Simulation summary

Within r2SCAN+rVV10//rev-vdW-DF2, the reaction Ru(CH3CH(CH2)CH3)Cl3* → Ru(CH3C(CH2)CH3)Cl3* + H* on Al/Ru-terminated RuAl(110) (remark: this method puts whole depositions too far uphill; the slab's lower magnetic state isn't used) is found to have a ΔE of reaction with adsorbates at infinite separation of -0.28 eV.

The etch step (*N)2(*NH)Si(OH) + H2O(g) + H2O(g) → (*N)2Si(OH)2···*NH2 + H2O(g) (H2O adding across the Si-N back bond (to *NH), with a second H2O as the proton's relay) on amorphous Si3N4 with 4.3 NH2 and 4.3 NH per nm² (at the Si that starts bonded to O at 1.64, N at 1.71, N at 1.79 and N at 1.86 Å, 1.16 nm² cell) was studied in RPBE//r2SCAN+rVV10 (remark: not checked against measurements; its edge-sharing tetrahedra may be unusually reactive; one patch of a glass that a learned potential made; one site of one small amorphous model; other bonds change too; the surface is metastable, as it has a lower form), where its reaction energy ΔEr (free reactants → free products) equals -2.10 eV, its E(adsorbed products) − E(separated reactants) equals -2.31 eV and its desorption energy of the gas-phase product equals 0.21 eV.

Within HSE06-D3(BJ)//r2SCAN+rVV10, the reaction SiCl3* → SiCl2* + Cl* (further dissociation; following Si2Cl6 → SiCl3* + SiCl3*; the grafted Si is bonded to one O of the surface; SiCl3 = trichlorosilyl) on bare monoclinic ZrO2(-111) (1.33 nm² cell) (remark: not checked against measurements) is found to have a reaction energy (negative = exothermic) of -0.25 eV and a best-site reaction energy to the product, among the sites sampled of -0.46 eV.

the elementary step AlH(CH3)2* → AlH(CH3)* + CH3* on RhAl(110) (Al/Rh termination) precovered with 3.0 PF3 per nm² (surface cell area 1.01 nm²) was studied in rev-vdW-DF2 (remark: this method puts whole depositions too far uphill; a bond is so stretched that an adsorbate may be little more than its pieces), where its ΔE of reaction with adsorbates at infinite separation equals -0.40 eV.

Within r2SCAN+rVV10//rev-vdW-DF2, the reaction HCOOH* → HCO* + OH* on Ru(0001) precovered with 2.9 tmm per nm² (1.02 nm² cell, tmm: trimethylenemethane) (remark: not checked against measurements; an adsorbed state may be short-lived) is found to have a ΔE of reaction with adsorbates at infinite separation of -0.27 eV.

the reaction Sc(Me-amd)3* → Sc(CH3NC(CH3)NCH2)(Me-amd)2* + H* on Sc/Si-terminated ScSi(010) (axes c < a < b) (Me-amd: N,N'-dimethylacetamidinate) was studied in r2SCAN+rVV10//rev-vdW-DF2 (remark: this method puts whole depositions too far uphill), where its ΔE of reaction with adsorbates at infinite separation equals 0.01 eV.

the decomposition SiBrCH3* → CH3* + SiBr* on Si/Ti-terminated C54-structured TiSi2(131) (axes a < b < c) was studied in rev-vdW-DF2 (remark: not checked against measurements), where its ΔE of reaction with adsorbates at infinite separation equals 0.50 eV.

Within r2SCAN+rVV10//rev-vdW-DF2, the reaction Al(CH3)2Cl* + CuI* → Al(CH3)2ClI* + Cu* on Al/Cu-terminated θ-CuAl2(101) (remark: this method puts whole depositions too far uphill) is found to have a ΔE of reaction with adsorbates at infinite separation of 0.53 eV.

Within HSE06-D3(BJ)//r2SCAN+rVV10, the ligand transfer F* + Al(NMe2)3 → NMe2* + AlF(NMe2)2, which hands NMe2 to the added Al atom (originally bonded to 5 F) on alpha-AlF3 (01-12) slab with one surplus AlF3 formula unit on the surface (1.92 nm² surface cell) (remark: not checked against measurements; the product has a lower form) is found to have a reaction energy from the most strongly bound state found to the separated products of 2.85 eV.

The reaction Si-O + H2S → Si-SH + H-O of one molecule with one Si-O bond in amorphous La2Si2O7 (at one 1.58 Å bond picked for a low product, with the attacked Si bonded to 4 O, and the leaving O to 1 Si and 2 La at angles of 103° and 147° to the bond) was studied in rev-vdW-DF2 on r2SCAN+rVV10 geometries (remark: the same calculation in r2SCAN+rVV10 missed its lab check on reaction energies; a learned potential made the glass; other bonds change too; the search is unsure in glasses with a metal; the molecule falls apart with no barrier; the attacked bond doesn't fully break), where its energy of reaction from the separated gas molecule and glass, negative when energetically favored equals 0.63 eV.

Within rev-vdW-DF2, the surface reaction CHCHCHCHCCHCH(ads) + O(ads) → CHCHCCHCHCHC(ads) + OH(ads) on Rh(100) (remark: not checked against measurements) is found to have a ΔE of reaction with adsorbates at infinite separation of -0.20 eV.

Within r2SCAN+rVV10//rev-vdW-DF2, CH2N(CH2)CH2CH2N* → CH2N(CH)CH2CH2N* + H* on Co/Si-terminated CoSi2(110) (remark: not checked against measurements) is found to have a ΔE of reaction with adsorbates at infinite separation of 0.00 eV.

The reaction O2 → O* + O* (dissociative adsorption) on pristine Ir(111) surface (1.02 nm² surface cell) was studied in rev-vdW-DF2//r2SCAN+rVV10 (remark: not checked against measurements; its electronic state is in doubt), where its reaction energy from separated reactants to product equals -2.52 eV.

Within rev-vdW-DF2//r2SCAN+rVV10, the reaction O-SiMe3* + Zr(NMe2)4 → O-Zr(NMe2)3* + SiMe3(NMe2) (inhibitor's displacement; following O-H* + SiMe3(NMe2) → O-SiMe3* + HNMe2; the grafted Si is bonded to one O of the surface) on α-cristobalite SiO2(101) with 4.9 single silanols per nm² (1.63 nm² cell) (remark: not checked against measurements; other bonds change too) is found to have a net reaction energy including product desorption, from separated reactants to separated products of -1.82 eV and a reaction energy to the adsorbed product state, referenced to the separated reactants, before desorption of -1.16 eV.

the reaction Mo(Cp)* → Mo(cyclo[CCHCHCHCH])* + H* on Mo/Si-terminated tetragonal MoSi2(110) was studied in RPBE//rev-vdW-DF2 (remark: this method puts whole depositions too far uphill), where its ΔE of reaction with adsorbates at infinite separation equals 0.61 eV.

the reaction cyclo[C(CHC)CCHCHCH]* → cyclo[C(CH)CCHCHCH]* + C* on Al-terminated Ni2Al3(10-11) was studied in optB88-vdW//rev-vdW-DF2 (remark: not checked against measurements), where its ΔE of reaction with adsorbates at infinite separation equals -0.22 eV.